Simulation summary

Q: What does PBE0-D3(BJ)//ωB97X-D3(BJ) give for gaseous SeHCl (name: chlorohydridoselenium) (remark: this method's mean absolute error is over its lab check's limit)?
A: The adiabatic electron affinity EA_ad is 1.73 eV.

Task: estimate the ωB97M-V//ωB97X-D3(BJ) result for gaseous CHFCN (remark: not checked against measurements).
Answer: adiabatic electron affinity EA_ad 1.57 eV

Task: estimate the ωB97M-V//ωB97X-D3(BJ) result for gaseous (CH3)3CNHC(CH2)NC(CH3)3 (remark: not checked against measurements).
Answer: adiabatic electron affinity EA_ad 1.42 eV

Q: What does ωB97M-V//ωB97X-D3(BJ) give for gaseous TaF4(NCMe) (name: (acetonitrile)tetrafluorotantalum) (remark: not checked against measurements)?
A: The adiabatic electron affinity EA_ad is 1.84 eV.